Calculated properties

wurtzite GaN, vacancy-tin pair (V_Ga–Sn_Ga), charge +1, spin 3/2, about Cs symmetry, nucleus: Ga with 4 N at 1.92 to 1.95 Å, 3.91 Å from the atom with the most spin, mean of 2 alike by PBEsol on HSE06 geometries (remark: the ground state is unsure; the isotropic part lacks core polarization) -> isotropic ⁶⁹Ga hyperfine coupling a -29.6 MHz, axial ⁶⁹Ga hyperfine coupling b (A∥ = a + 2b) -0.67 MHz